DFT-HSE06 predicts that intermetallic Yb2Pd3Ir in R-3m (remark: doubtful: it includes the strain energy of another functional's geometry) has a mixing energy relative to YbIr2 and YbPd2 in the Fd-3m structure of 63.86 meV atom⁻¹.
SCAN predicts that intermetallic YbPdIr in Imma (remark: doubtful: the cell and its end members may not have kept one structure) has a mixing energy relative to YbIr2 and YbPd2 in the Fd-3m structure of 29.56 meV atom⁻¹.